Simulation summary

Within r²SCAN+rVV10, the band of the Si-O stretch of OH bonded to Si (mixed with the bend of OH bonded to Si; motion of the slab's own bonds; 8 modes per cell) at the reacting site before the step O-H* + MoCl5 → O-MoCl4* + HCl on SiO2(101) (α-cristobalite, 4.9 single silanols/nm²) (1.6 nm² cell) (remark: such values missed their lab check in r2SCAN+rVV10) is found to have a min. harmonic freq. in the band of 890 cm⁻¹, a highest harmonic frequency in the band of 957 cm⁻¹, a harmonic wavenumber for polarization perpendicular to the surface of 926 cm⁻¹ and an infrared absorption wavenumber (harmonic approx., in-plane field) of 914 cm⁻¹.